First-principles data

When AlGeSb (No. 164) is calculated with DFT-r2SCAN, the density is 4.414 g/cm^3, the average nearest-neighbor distance is 2.602 Å, the a is 4.264 Å, the lattice parameter c is 10.58 Å and the mean bond length between the Al site and its 4 nearest neighbours is 2.635 Å.
We ran DFT-HSE06 on Al$_2$AuCuS$_4$ (No. 82) and found that its density is 4.650 g/cm^3, its average nearest-neighbor distance is 2.303 Å, its a is 5.473 Å, its lattice parameter c is 10.55 Å, its Cu–neighbour distance averaged over the 4 closest atoms is 2.353 Å and its Au–neighbour distance averaged over the 4 closest atoms is 2.502 Å.
When F$_2$InLuO$_2$ (No. 7) is calculated with DFT-r2SCAN, the density is 7.664 g/cm^3, the average nearest-neighbor distance is 2.166 Å, the a is 5.335 Å, the cell length b is 5.380 Å, the lattice parameter c is 5.493 Å and the lattice parameter β (conventional cell) is 98.56 °.
Experiment gives unstrained OZn (P63mc) a density of 5.61 g/cm³ (bulk). When OZn (No. 216) (under uniaxial strain of +4.5% in the [001] direction) is calculated with DFT-r2SCAN, the density is 5.664 g/cm^3, the average nearest-neighbor distance is 1.981 Å, the shortest center-to-vertex distance in the O coordination polyhedron is 1.981 Å, the first-shell O bond distance (max.) is 1.981 Å and the average transverse strain is -1.982 %.
We ran DFT-r2SCAN on In$_3$La$_4$Pt (No. 25) and found that its density is 7.348 g/cm^3, its average nearest-neighbor distance is 3.026 Å, its a is 4.653 Å, its cell length b is 4.670 Å, its lattice parameter c is 11.39 Å and its mean bond length between the Pt site and its 9 nearest neighbours is 3.163 Å.
We ran DFT-PBEsol on ordered Sc$_{0.5}$Ga$_{0.5}$N (No. 65) and found that its density is 5.673 g/cm^3, its average nearest-neighbor distance is 2.094 Å, its a is 4.444 Å, its cell length b is 12.76 Å, its lattice parameter c is 4.420 Å and its mean bond length between the Ga site and its 6 nearest neighbours is 2.170 Å.
When ordered In$_{0.4}$Al$_{0.6}$P (No. 166) is calculated with DFT-r2SCAN, the density is 4.311 g/cm^3, the average nearest-neighbor distance is 2.574 Å, the a is 3.697 Å, the lattice parameter c is 45.44 Å and the mean bond length between the P site and its 6 nearest neighbours is 2.621 Å.
When Ba$_4$S$_3$Sr$_2$Te$_3$ (No. 8) is calculated with DFT-HSE06, the density is 4.599 g/cm^3, the average nearest-neighbor distance is 3.243 Å, the a is 24.25 Å, the cell length b is 4.667 Å, the lattice parameter c is 8.152 Å and the lattice parameter β (conventional cell) is 109.6 °.
We ran DFT-r2SCAN on GePtSn (No. 216) and found that its density is 10.44 g/cm^3, its average nearest-neighbor distance is 2.713 Å, its a is 6.264 Å and its mean bond length between the Pt site and its 8 nearest neighbours is 2.713 Å.
When MgSc$_2$Zr (No. 99) is calculated with DFT-r2SCAN, the density is 3.594 g/cm^3, the average nearest-neighbor distance is 3.178 Å, the a is 3.229 Å, the lattice parameter c is 9.105 Å and the mean bond length between the Sc site and its 12 nearest neighbours is 3.247 Å.
We ran DFT-r2SCAN on TaMo2WN4 (Amm2) and found that its density is 12.36 g/cm^3, its average nearest-neighbor distance is 2.174 Å, its a is 2.865 Å, its cell length b is 5.758 Å, its lattice parameter c is 9.979 Å and its Mo–neighbour distance averaged over the 6 closest atoms is 2.205 Å.
We ran r²SCAN+rVV10 on ordered TlI$_{0.75}$Cl$_{0.25}$ (No. 8) and found that its density is 7.019 g/cm^3, its average nearest-neighbor distance is 3.198 Å, its a is 8.907 Å, its cell length b is 10.40 Å, its lattice parameter c is 6.713 Å and its lattice parameter β (conventional cell) is 110.1 °.
We ran DFT-r2SCAN on AlHg$_3$La$_3$Mg$_2$Y$_3$ (No. 44) and found that its density is 6.727 g/cm^3, its average nearest-neighbor distance is 3.195 Å, its a is 5.344 Å, its cell length b is 16.52 Å, its lattice parameter c is 7.609 Å and its mean bond length between the Hg site and its 14 nearest neighbours is 3.550 Å.
In the lab, unstrained Ag (Fm-3m) shows a density of 10.5 g/cm³ (bulk). We ran DFT-r2SCAN on 2H-Ag (+1% equibiaxial strain in (11-20)) and found that its density is 10.24 g/cm^3, its average nearest-neighbor distance is 2.860 Å, its shortest center-to-vertex distance in the Ag coordination polyhedron is 2.860 Å, its first-shell Ag bond distance (max.) is 2.943 Å and its (11-20) out-of-plane strain is -0.908 %.
In the lab, unstrained InN (cubic, F-43m) shows a density of 6.97 g/cm³ (X-ray). We ran DFT-r2SCAN on InN (F-43m) (-3% biaxial strain in the (110) plane) and found that its density is 7.092 g/cm^3, its average nearest-neighbor distance is 2.135 Å, its shortest center-to-vertex distance in the In coordination polyhedron is 2.135 Å, its first-shell In bond distance (max.) is 2.149 Å and its (110) out-of-plane strain is 2.644 %.
We ran DFT-r2SCAN on Al$_4$Ge$_4$Sc$_3$Y (No. 8) and found that its density is 4.651 g/cm^3, its average nearest-neighbor distance is 2.697 Å, its a is 7.893 Å, its cell length b is 11.16 Å, its lattice parameter c is 5.415 Å and its lattice parameter β (conventional cell) is 111.4 °.